With r²SCAN, we obtain for half-Heusler SnPtZr a mean atomic volume of 21.6 Å^3/atom.
Calculations on the (0001) face of Ti3C2P [P63/mmc] with r²SCAN yield a work function φ of 4.96 eV.
With perturbation theory (r2SCAN), we obtain for Rb2SiAs2 [Ibam] an ε∞ used in AMSET of 5.5.
Calculations on intermetallic Pt3Cd2In2 [R-3m] with Ziman's formula (on r2SCAN's electron-phonon coupling, with PBEsol's spin-orbit correction) yield a temperature coefficient of the phonon-limited resistivity at 300 K (r2SCAN, with any spin-orbit correction) of 0.343 % per K.